HSE06 on r²SCAN geometries run on amorphous InGaZnO4 (cooled at 270 K/ps), O atom (bonded to 2 In, 1 Ga and 1 Zn; 3.67 Å from the defect) at interstitial H (charge -1; as a hydroxyl; nearest metals Zn at 2.2 Å, Zn at 2.3 Å, In at 2.5 Å, In at 2.6 Å and In at 2.7 Å) (remark: such values missed their lab check; a learned potential made the glass; metals trap two of the electrons, and in HSE06 such forms are almost never as stable as charge +1; includes a lasting rearrangement of the glass) finished: quadrupole coupling C_Q of ¹⁷O = 2.47 MHz